Computed values

crystal	system	functional	remark	anion vertical electron detachment energy (VEDE) [eV]
gaseous RuCl	name: ruthenium monochloride	ωB97M-V//ωB97X-D3(BJ)	not checked against measurements; includes a large, rough spin-orbit shift; not a one-electron transition, so may not be a spectrum's first strong band	1.30
gaseous CF3CF=CHF	name: (Z)-1,2,3,3,3-pentafluoropropene	CCSD(T)//ωB97X-D3(BJ)	not checked against measurements; the ion is twisted about the double bond; the ion is at best metastable	1.30